First-principles data

Q: What does r2SCAN+rVV10 give for CdS (R3m)?
A: The mean phonon frequency (Cd) is 100 cm-1 and the mean phonon frequency (S) is 249 cm-1.

Q: What does r²SCAN give for orthorhombic Rb(HF)(H2PO4) (Pna21)?
A: The mean phonon frequency (Rb) is 73 cm-1, the mean phonon frequency (H) is 1526 cm-1, the mean phonon frequency (P) is 629 cm-1, the mean phonon frequency (O) is 489 cm-1 and the mean phonon frequency (F) is 204 cm-1.

Q: What does r²SCAN give for Ba$_{3}$ZnRu$_{2}$O$_{9}$ (P6$_{3}$/mmc, hexagonal)?
A: The mean phonon frequency (Ba) is 99 cm-1, the mean phonon frequency (Zn) is 166 cm-1, the mean phonon frequency (Ru) is 259 cm-1 and the mean phonon frequency (O) is 385 cm-1.

Task: estimate the r2SCAN+rVV10 result for Ag2HgSnTeS3 (Cm).
Answer: mean phonon frequency 144 cm-1, Debye temperature of the mean phonon frequency 276 K, widest phonon gap 44 cm-1, zero point energy 26.8 meV/atom and isochoric specific heat at 298 K 0.248 J/(g K)

Task: estimate the r²SCAN result for Ag$_{2}$TeO$_{4}$ (C2/m, monoclinic).
Answer: mean phonon frequency (Ag) 101 cm-1, mean phonon frequency (Te) 230 cm-1 and mean phonon frequency (O) 418 cm-1

Q: What does r²SCAN give for Lu2Si2O7 (P21/c)?
A: The mean phonon frequency (Lu) is 136 cm-1, the mean phonon frequency (Si) is 596 cm-1 and the mean phonon frequency (O) is 497 cm-1.

Task: estimate the r2SCAN+U result for MgFeV(P$_{2}$O$_{7}$)$_{2}$ (P1, triclinic).
Answer: mean phonon frequency (Mg) 298 cm-1, mean phonon frequency (Fe) 250 cm-1, mean phonon frequency (V) 301 cm-1, mean phonon frequency (P) 643 cm-1 and mean phonon frequency (O) 526 cm-1

Q: What does r²SCAN give for Ca$_{3}$Ta$_{2}$O$_{8}$ (I4$_{1}$/a, tetragonal)?
A: The mean phonon frequency (Ca) is 225 cm-1, the mean phonon frequency (Ta) is 178 cm-1 and the mean phonon frequency (O) is 435 cm-1.

Task: estimate the r2SCAN+rVV10 result for K$_{3}$ScP$_{2}$ (Ibam, orthorhombic).
Answer: mean phonon frequency (K) 104 cm-1, mean phonon frequency (Sc) 221 cm-1 and mean phonon frequency (P) 207 cm-1

Q: What does r2SCAN+U give for Ca3Mg2Fe(CO3)6 (P-1)?
A: The mean phonon frequency (Ca) is 207 cm-1, the mean phonon frequency (Mg) is 315 cm-1, the mean phonon frequency (Fe) is 199 cm-1, the mean phonon frequency (C) is 1019 cm-1 and the mean phonon frequency (O) is 519 cm-1.

Q: What does r²SCAN give for Cr$_{4}$SnSe$_{8}$ (F$\bar{4}$3m, cubic)?
A: The mean phonon frequency is 168 cm-1, the Debye temperature of the mean phonon frequency is 323 K, the widest phonon gap is 14 cm-1, the zero point energy is 31.3 meV/atom and the isochoric specific heat at 298 K is 0.318 J/(g K).

Task: estimate the r2SCAN+rVV10 result for KTlO (C2/m).
Answer: mean phonon frequency (K) 134 cm-1, mean phonon frequency (Tl) 76 cm-1 and mean phonon frequency (O) 293 cm-1

Q: What does r2SCAN+U give for SrMo$_{2}$O$_{2}$(P$_{2}$O$_{7}$)$_{2}$ (P2$_{1}$/c, monoclinic)?
A: The mean phonon frequency (Sr) is 113 cm-1, the mean phonon frequency (Mo) is 266 cm-1, the mean phonon frequency (P) is 640 cm-1 and the mean phonon frequency (O) is 513 cm-1.

Q: What does r2SCAN+rVV10 give for PrOI (P4/nmm, tetragonal)?
A: The mean phonon frequency (Pr) is 139 cm-1, the mean phonon frequency (O) is 405 cm-1 and the mean phonon frequency (I) is 78 cm-1.

Task: estimate the r²SCAN result for NaBiO$_{2}$ (C2/c, monoclinic).
Answer: mean phonon frequency (Na) 170 cm-1, mean phonon frequency (Bi) 108 cm-1 and mean phonon frequency (O) 337 cm-1

Q: What does r2SCAN+rVV10 give for Fr$_{2}$S$_{2}$ (Immm, orthorhombic)?
A: The mean phonon frequency (Fr) is 43 cm-1 and the mean phonon frequency (S) is 180 cm-1.

Task: estimate the r²SCAN result for AgPtF$_{6}$ (P$\bar{1}$, triclinic).
Answer: mean phonon frequency (Ag) 133 cm-1, mean phonon frequency (Pt) 191 cm-1 and mean phonon frequency (F) 318 cm-1

Q: What does r²SCAN give for Ba2PdZrO6 (Fm-3m)?
A: The mean phonon frequency (Ba) is 112 cm-1, the mean phonon frequency (Pd) is 266 cm-1, the mean phonon frequency (Zr) is 227 cm-1 and the mean phonon frequency (O) is 393 cm-1.

Q: What does r²SCAN give for YRu2Ge2 (I4/mmm)?
A: The mean phonon frequency (Y) is 109 cm-1, the mean phonon frequency (Ru) is 185 cm-1 and the mean phonon frequency (Ge) is 209 cm-1.

Task: estimate the r²SCAN result for ZnMnGa$_{4}$S$_{8}$ (C2, monoclinic).
Answer: mean phonon frequency (Zn) 143 cm-1, mean phonon frequency (Mn) 168 cm-1, mean phonon frequency (Ga) 183 cm-1 and mean phonon frequency (S) 264 cm-1

Task: estimate the r²SCAN result for CaZn$_{5}$ (P6/mmm, hexagonal).
Answer: mean phonon frequency (Ca) 166 cm-1 and mean phonon frequency (Zn) 133 cm-1

Task: estimate the r2SCAN+U result for MgMn2V2O8 (Amm2).
Answer: mean phonon frequency (Mg) 302 cm-1, mean phonon frequency (Mn) 182 cm-1, mean phonon frequency (V) 411 cm-1 and mean phonon frequency (O) 428 cm-1

Q: What does r²SCAN give for Ag$_{2}$F$_{3}$ (C2/c, monoclinic)?
A: The mean phonon frequency (Ag) is 109 cm-1 and the mean phonon frequency (F) is 224 cm-1.

Q: What does r²SCAN give for Li$_{4}$As$_{2}$O$_{7}$ (P$\bar{1}$, triclinic)?
A: The mean phonon frequency (Li) is 422 cm-1, the mean phonon frequency (As) is 325 cm-1 and the mean phonon frequency (O) is 467 cm-1.